titanium tantalum vanadium oxide TiTa2VO8 (P2/m, no. 10)
functional: PBE
remark: doubtful: the cell and its end members may not have kept one structure
energy of mixing from TiV3O8 and TiTa3O8 in the P2/m structure: -82.81 meV/atom